First-principles data

With HSE06 ΔSCF on r2SCAN+rVV10 geometries, we obtain for a surface Al atom (bonded to 4 O, and to F of the adsorbate; 1.5 Å below the adsorbate-free surface's top heavy atom) beside reacted SF4 (split into F2OS (with O from the slab, with no bond to the surface), HF (with H from the slab, with no bond to the surface) and F (on Al)) on amorphous Al2O3 with 7.2 OH groups/nm² (coverage 0.90 × 10¹⁴ cm⁻²) (remark: its lab check passed, but had no case like this; one small patch, and a learned potential made the glass; the surface is metastable, as it has a lower form; other products may be lower) a core-level Al 2p3/2 binding-energy shift (relative to the substrate's own line) of 0.67 eV.